DFT results

ωB97X-D3(BJ) run on gas-phase insertion reaction of SiHCl with AlH(CH3)2 giving Al(SiH2Cl)(CH3)2 finished: length of the reacting Al–H bond in the first reactant = 1.59 angstrom, Mayer bond order in reactant 1 of the Al–H bond involved in the reaction = 0.94, first reactant's Hirshfeld charge on aluminum = 0.55 e